{"formula": "amorphous InGaZnO_x (In/Ga/Zn molar ratio 1/3/6)", "case": "Zn atom (bonded to 4 O; 4.00 Å from the defect) at interstitial H (charge +1; as a hydroxyl; nearest metals Zn at 2.5 Å, Zn at 2.5 Å, Zn at 2.6 Å, Ga at 3.1 Å and In at 3.6 Å)", "xc": "DFT (r2SCAN)", "remark": "such values missed their lab check; a learned potential made the glass; includes a lasting rearrangement of the glass; the sign means little, as η is near 1", "quadrupole coupling C_Q of ⁶⁷Zn [MHz]": 8.1, "field-gradient asymmetry η": 0.92}
{"formula": "amorphous Ga-Zn oxide (Ga:Zn = 1:5)", "case": "Zn atom (bonded to 4 O; to 5 O without the defect; 3.92 Å from the defect) at an O vacancy (charge 0; the missing O was bonded to 2 Ga and 1 Zn; nearest metals Ga at 1.5 Å, Ga at 1.5 Å, Zn at 2.1 Å, Zn at 3.0 Å and Zn at 3.4 Å)", "xc": "DFT (r2SCAN)", "remark": "such values missed their lab check; a learned potential made the glass", "quadrupole coupling C_Q of ⁶⁷Zn [MHz]": -33.4, "field-gradient asymmetry η": 0.40}
{"formula": "amorphous In-Zn oxide (In:Zn = 1:3)", "case": "Zn atom (bonded to 4 O at 1.87 to 2.03 Å), defect-free, quenched sample 7", "xc": "r2SCAN with semicore states", "remark": "such values missed their lab check; a learned potential made the glass", "quadrupole coupling C_Q of ⁶⁷Zn [MHz]": -22.7}
{"formula": "amorphous In-Zn-O with In:Zn = 1:5", "case": "Zn atom (bonded to 4 O; 3.43 Å from the defect) at an O vacancy holding one H (charge +1; as H on metal; the missing O was bonded to 1 In and 3 Zn; nearest metals In at 2.0 Å, Zn at 2.1 Å, Zn at 2.3 Å, Zn at 3.1 Å and Zn at 3.2 Å)", "xc": "HSE06 on r2SCAN geometries", "remark": "such values missed their lab check; a learned potential made the glass", "quadrupole coupling C_Q of ⁶⁷Zn [MHz]": -7.2}
{"formula": "amorphous In-Ga-Zn oxide (In:Ga:Zn = 1:2:1)", "case": "Zn atom (bonded to 4 O at 2.00 to 2.05 Å), defect-free, quenched sample 7", "xc": "LAK on r2SCAN geometries", "remark": "such values missed their lab check; a learned potential made the glass", "quadrupole coupling C_Q of ⁶⁷Zn [MHz]": 10.3}
{"formula": "amorphous Ga-Zn-O with Ga:Zn = 1:1", "case": "Zn atom (bonded to 4 O at 1.89 to 2.00 Å), pristine structure from quench run 8", "xc": "r2SCAN with semicore states", "remark": "such values missed their lab check; a learned potential made the glass", "quadrupole coupling C_Q of ⁶⁷Zn [MHz]": -17.4}
{"formula": "amorphous In-Ga-Zn oxide (In:Ga:Zn = 1:4:1)", "case": "Zn atom (bonded to 4 O; 3.72 Å from the defect) at interstitial H (charge -1; as a hydroxyl; nearest metals Ga at 2.4 Å, Ga at 2.5 Å, Ga at 2.6 Å, Ga at 3.0 Å and In at 3.1 Å)", "xc": "HSE06 on r2SCAN geometries", "remark": "such values missed their lab check; a learned potential made the glass; metals trap two of the electrons, and in HSE06 such forms are almost never as stable as charge +1", "quadrupole coupling C_Q of ⁶⁷Zn [MHz]": 26.5}
{"formula": "amorphous In-Zn-O with In:Zn = 1:2", "case": "Zn atom (bonded to 4 O; 3.77 Å from the defect) at interstitial H (charge +1; as a hydroxyl; nearest metals Zn at 2.3 Å, Zn at 2.4 Å, In at 2.5 Å, Zn at 2.5 Å and Zn at 2.6 Å)", "xc": "DFT (r2SCAN)", "remark": "such values missed their lab check; a learned potential made the glass", "quadrupole coupling C_Q of ⁶⁷Zn [MHz]": 31.7, "field-gradient asymmetry η": 0.41}
{"formula": "amorphous InGaZnO_x (In/Ga/Zn molar ratio 2/1/2)", "case": "Zn atom (bonded to 4 O; 2.60 Å from the defect) at an O vacancy (charge 0; the missing O was bonded to 1 Ga and 3 Zn; nearest metals Zn at 1.2 Å, Ga at 1.9 Å, Zn at 2.3 Å, Zn at 2.6 Å and Zn at 3.6 Å)", "xc": "DFT (r2SCAN)", "remark": "such values missed their lab check; a learned potential made the glass", "quadrupole coupling C_Q of ⁶⁷Zn [MHz]": -31.5, "field-gradient asymmetry η": 0.26}
{"formula": "amorphous InGaZnO_x (In/Ga/Zn molar ratio 2/1/3)", "case": "Zn atom (bonded to 5 O; 2.55 Å from the defect) at interstitial H (charge -1; as H on metal; nearest metals In at 1.9 Å, In at 2.5 Å, In at 2.5 Å, Zn at 2.5 Å and Ga at 2.7 Å)", "xc": "DFT (r2SCAN)", "remark": "such values missed their lab check; a learned potential made the glass; usually not the lowest form at this charge", "quadrupole coupling C_Q of ⁶⁷Zn [MHz]": -27.4, "field-gradient asymmetry η": 0.40}
{"formula": "amorphous Ga-Zn-O with Ga:Zn = 5:1", "case": "Zn atom (bonded to 5 O at 1.94 to 2.43 Å), pristine structure from quench run 5", "xc": "LAK on r2SCAN geometries", "remark": "such values missed their lab check; a learned potential made the glass", "quadrupole coupling C_Q of ⁶⁷Zn [MHz]": 21.3}
{"formula": "amorphous Ga-Zn-O with Ga:Zn = 2:1", "case": "Zn atom (bonded to 4 O and 1 H; to 5 O without the defect; 1.92 Å from the defect) at an O vacancy holding one H (charge +1; as H on metal; the missing O was bonded to 2 Ga and 1 Zn; nearest metals Ga at 1.7 Å, Zn at 2.0 Å, Ga at 2.5 Å, Zn at 2.9 Å and Ga at 3.1 Å)", "xc": "LAK on r2SCAN geometries", "remark": "such values missed their lab check; a learned potential made the glass; includes a lasting rearrangement of the glass", "quadrupole coupling C_Q of ⁶⁷Zn [MHz]": 22.3}
{"formula": "amorphous InGaZnO_x (In/Ga/Zn molar ratio 3/1/2)", "case": "Zn atom (bonded to 5 O; 3.90 Å from the defect) at an O vacancy with one H 3.3 Å away (charge -1; as H on metal; the missing O was bonded to 3 In and 1 Zn; the metals nearest to the vacant site are In at 1.7 Å, In at 2.1 Å, In at 2.5 Å, In at 2.7 Å and Zn at 3.7 Å)", "xc": "HSE06 on r2SCAN geometries", "remark": "such values missed their lab check; a learned potential made the glass; it may ionize in a larger cell; metals trap two of the electrons, and in HSE06 such forms are almost never as stable as charge +1", "quadrupole coupling C_Q of ⁶⁷Zn [MHz]": -24.1}
{"formula": "amorphous InGaZnO_x (In/Ga/Zn molar ratio 4/1/1)", "case": "Zn atom (bonded to 5 O; 3.94 Å from the defect) at interstitial H (charge -1; as H on metal; nearest metals Ga at 1.6 Å, In at 2.0 Å, In at 3.1 Å, In at 3.3 Å and In at 3.4 Å)", "xc": "DFT (r2SCAN)", "remark": "such values missed their lab check; a learned potential made the glass; usually not the lowest form at this charge; includes a lasting rearrangement of the glass", "quadrupole coupling C_Q of ⁶⁷Zn [MHz]": 16.3, "field-gradient asymmetry η": 0.80}
{"formula": "amorphous Ga-Zn-O with Ga:Zn = 1:2", "case": "Zn atom (bonded to 4 O; 3.90 Å from the defect) at an O vacancy (charge +2; the missing O was bonded to 1 Ga and 2 Zn; nearest metals Ga at 1.9 Å, Zn at 2.6 Å, Zn at 3.0 Å, Ga at 3.0 Å and Zn at 3.6 Å)", "xc": "LAK on r2SCAN geometries", "remark": "such values missed their lab check; a learned potential made the glass", "quadrupole coupling C_Q of ⁶⁷Zn [MHz]": -29.3}
{"formula": "amorphous In-Zn-O with In:Zn = 2:1", "case": "Zn atom (bonded to 4 O at 1.94 to 2.03 Å), pristine structure from quench run 4", "xc": "r2SCAN with semicore states", "remark": "such values missed their lab check; a learned potential made the glass", "quadrupole coupling C_Q of ⁶⁷Zn [MHz]": 11.3}